Computed values

Formula & Symmetry & Case & Theory & Remark & A$_{iso}$(¹⁰¹Ru) [MHz] & ¹⁰¹Ru uniaxial hyperfine parameter (A∥ − A$_{iso}$)/2 [MHz] \\
\hline
wurtzite GaN & P6$_3$mc, hexagonal & Ru$_{\mathrm{Ga}}$, charge 0, spin 1/2, about Cs symmetry, nucleus: Ru with 4 N at 2.00 to 2.04 Å, part of the defect and with the most spin & r2SCAN on HSE06 geometries & transition-metal guests' couplings missed their lab check; the orbital term is left out, and may be large & 69.0 & 21.9 \\